Y3Al5O12 garnet, Y-site C (C_Y)
functional: hybrid DFT (HSE06)
remark: the carriers may be the host's own; a charge may not be stable; the host's gap may be too narrow; this method missed its lab check
transition level above valence band (-2/-3): 5.95 eV
transition level below conduction band (-2/-3): 0.34 eV

m-HfO2, Hf-site Ir (Ir_Hf), spin-polarized, total moment 0 μB at charge state -1 and 1 μB at charge state -2
functional: DD-r²SCAN
remark: one charge is never the lowest (negative U)
transition level above valence band (-1/-2): 5.09 eV
transition level below conduction band (-1/-2): 1.49 eV

wurtzite GaN (P63mc), interstitial Mo, net spin 3 μB at charge +3 and 2 μB at charge +2
functional: hybrid DFT (HSE06)
transition level above valence band (+3/+2): 1.56 eV
transition level below conduction band (+3/+2): 1.66 eV

zinc-blende AlAs (F-43m), C on As's site next to a vacancy of As, in its lowest form at each charge
functional: hybrid DFT (HSE06)
remark: not checked against measurements
transition level above valence band (+2/0): 0.62 eV
pressure coefficient of the transition level's height above the valence band (+2/0): -90 meV/GPa
pressure coefficient of the transition level's depth below the conduction band (+2/0): 68 meV/GPa

GeSi3 (P-4m2), Si-site Rh (Rh_Si), ordered alloy, 4-fold Si-coordinated 1c site, mean host bond length 2.36 Å
functional: G₀W₀@r²SCAN + r²SCAN relaxation energies
remark: less sure for a partly filled d or f shell; not converged with the cell's size; not checked against measurements
transition level above valence band (+1/0): 0.51 eV
transition level above valence band (0/-1): 0.81 eV

Zn substitutional at the W site of freestanding single-layer 2H-WSe2
functional: hybrid DFT (HSE06)
remark: such values missed their lab check
transition level above valence band (+1/0): 0.14 eV
transition level below conduction band (+1/0): 1.94 eV
transition level relative to the vacuum level (+1/0): -5.33 eV
transition level above valence band (0/-1): 0.95 eV
transition level below conduction band (0/-1): 1.13 eV
transition level relative to the vacuum level (0/-1): -4.52 eV

W adatom on free-standing monolayer 2H-WTe2
functional: rev-vdW-DF2
remark: the same atoms are lower as another defect; such values missed their lab check
transition level above valence band (+1/0): 0.27 eV
transition level below conduction band (+1/0): 0.83 eV
transition level relative to the vacuum level (+1/0): -4.63 eV

α-Al2O3, Al-site Ca (Ca_Al), lowest-energy structure taken separately for each charge
functional: DFT (r2SCAN)
remark: not checked against measurements
transition level above valence band (0/-1): 0.42 eV
pressure coefficient of the transition level's height above the valence band (0/-1): 1 meV/GPa
pressure coefficient of the transition level's depth below the conduction band (0/-1): 49 meV/GPa

4H-SiC (P63mc), Os on Si's site, on the quasi-cubic site of Si, net spin 1 μB at charge +1 and 0 μB at charge 0, in a metastable form at charge 0
functional: hybrid DFT (HSE06)
transition level above valence band (+1/0): 1.11 eV
transition level below conduction band (+1/0): 2.03 eV

α-quartz SiO2 (P3221), Pd on Si's site, in its lowest form at each charge
functional: DFT (r2SCAN)
remark: the spin is unsure; not checked against measurements
transition level above valence band (0/-1): 2.31 eV
pressure coefficient of the transition level's height above the valence band (0/-1): 65 meV/GPa
pressure coefficient of the transition level's depth below the conduction band (0/-1): 28 meV/GPa

scandium aluminum nitride (ScAl7N8) (Cm), N-site H (H_N), ordered alloy, 4b site with 3 Al and 1 Sc nearest neighbors at an average distance of 1.91 Å
functional: DD-RSH-CAM
transition level above valence band (0/-1): 4.70 eV
transition level below conduction band (0/-1): 1.31 eV
transition level above valence band (-1/-2): 5.34 eV
transition level below conduction band (-1/-2): 0.68 eV

CaF2 (Fm-3m), S on F's site
functional: DD-RSH-CAM
remark: an unsure finite-size correction; the carriers may be the host's own; a charge may not be stable; the host's gap may be too wide; this method missed its lab check
transition level above valence band (+5/+3): 3.98 eV
transition level below conduction band (+5/+3): 9.36 eV

Cr on W's site in free-standing monolayer 2H-WS2
functional: rev-vdW-DF2
remark: such values missed their lab check
transition level above valence band (0/-1): 1.91 eV
transition level below conduction band (0/-1): -0.04 eV
transition level relative to the vacuum level (0/-1): -4.02 eV

anatase (TiO2), O-site H (H_O)
functional: DD-RSH-CAM + a hydrogenic model with r²SCAN's band mass
remark: this method missed its lab check
transition level above valence band (+1/0): 4.66 eV
transition level below conduction band (+1/0): 0.00 eV
experiment: TiO2 (phase not stated): defect level below the conduction band = 0.02 eV (for H, shallow donor)

zinc-blende ZnSe (F-43m), interstitial Ti
functional: r²SCAN with HSE06 band edges
remark: a lower state may be missing; less sure for a partly filled d or f shell; a charge may not be stable; an unsure finite-size correction; the host's gap may be too narrow
transition level above valence band (+4/+3): 0.17 eV
transition level below conduction band (+4/+3): 2.25 eV
transition level above valence band (+3/+2): 0.25 eV
transition level below conduction band (+3/+2): 2.17 eV

B-Ta2O5 (C2/c), interstitial F
functional: hybrid DFT (HSE06)
remark: a lower state may be missing; the guest may have taken a host atom's site; the host's gap is unsure; this method missed its lab check
transition level above valence band (+1/-1): 2.15 eV
transition level below conduction band (+1/-1): 2.61 eV

intralayer Ni interstitial in free-standing monolayer 1T-PtSe2
functional: r²SCAN+rVV10
remark: such values missed their lab check
transition level above valence band (0/-1): 1.27 eV
transition level below conduction band (0/-1): 0.30 eV
transition level relative to the vacuum level (0/-1): -4.68 eV

zinc-blende CdS (F-43m), As on S's site
functional: r²SCAN with HSE06 band edges
remark: a charge may not be stable; may be too deep; this method missed its lab check
transition level above valence band (+3/+2): 0.30 eV
transition level below conduction band (+3/+2): 1.81 eV

Ti on Mo's site beside an adatom of H in free-standing monolayer 2H-MoSe2
functional: r²SCAN+rVV10
remark: the same atoms are lower as another defect; such values missed their lab check
transition level above valence band (0/-1): 0.58 eV
transition level below conduction band (0/-1): 0.99 eV
transition level relative to the vacuum level (0/-1): -5.00 eV

extra Ge atom on the surface of free-standing puckered monolayer GeSe
functional: dielectric-dependent range-separated hybrid r²SCAN
remark: the defect holds the carrier little better than the perfect sheet does; an unsure charge correction; a charge is only barely stable; such values missed their lab check
transition level above valence band (-1/-2): 2.31 eV
transition level below conduction band (-1/-2): 0.35 eV
transition level relative to the vacuum level (-1/-2): -3.21 eV

Rh substitutional at the Mo site of freestanding single-layer 2H-MoTe2
functional: rev-vdW-DF2
remark: such values missed their lab check
transition level above valence band (0/-1): 0.95 eV
transition level below conduction band (0/-1): 0.16 eV
transition level relative to the vacuum level (0/-1): -4.13 eV

Re substitutional at the S site of freestanding single-layer 2H-MoS2
functional: dielectric-dependent range-separated hybrid r²SCAN
remark: such values missed their lab check
transition level above valence band (+1/0): 0.42 eV
transition level below conduction band (+1/0): 2.33 eV
transition level relative to the vacuum level (+1/0): -6.24 eV

hexagonal BN, Mo interstitial (Mo_i)
functional: DD-RSH-CAM
remark: a lower state may be missing; less sure for a partly filled d or f shell; this method missed its lab check
transition level above valence band (+3/+2): 0.44 eV
transition level below conduction band (+3/+2): 6.29 eV
transition level above valence band (+2/+1): 1.85 eV
transition level below conduction band (+2/+1): 4.88 eV
transition level above valence band (+1/0): 3.51 eV
transition level below conduction band (+1/0): 3.22 eV

ferroelectric LiNbO3 (R3c), interstitial Mo
functional: DD-RSH-CAM
remark: a lower state may be missing; less sure for a partly filled d or f shell; a charge may not be stable; the guest may have taken a host atom's site; this method missed its lab check
transition level above valence band (+5/+4): 3.22 eV
transition level below conduction band (+5/+4): 3.07 eV
transition level above valence band (+3/+2): 4.96 eV
transition level below conduction band (+3/+2): 1.33 eV